First-principles data

## GB diffusion of S in the Σ5 (210)[001] symmetric tilt GB of fcc Cu
DFT-r2SCAN results
remark: this method missed its lab check
energy penalty for substitutional occupancy by S relative to its most stable state there: 0.00 eV
energy of the S_Cu–V_Cu pair relative to the most stable S state there: 0.41 eV
energy difference between the S interstitial or interstitialcy and the most stable state of S there: 0.35 eV

## S diffusion along the Σ5 (210)[001] symmetric tilt grain boundary in fcc Ag
DFT-r2SCAN results
remark: this method missed its lab check
energy penalty for substitutional occupancy by S relative to its most stable state there: 0.00 eV
energy difference between the S interstitial or interstitialcy and the most stable state of S there: 0.19 eV